Computed values

With DFT (PBEsol), we obtain for NiFe5 (#12) (-1.2% [010] uniaxial strain) a magnetic moment of 2.18 μ_B/atom. With r2SCAN meta-GGA, we obtain for Heusler MnCo2Ti (#225) (remark: doubtful) a magnetic moment of 1.25 μ_B/atom. With LAK, we obtain for Mn2FePd3 (Cmmm) (+3.6% shear strain between [100] and [001]) a magnetic moment of 2.00 μ_B/atom. Calculations on LaRu3Pb2 (P6/mmm) (at 1.5 GPa) with vdW-DF2 yield a magnetic moment of 0.04 μ_B/atom.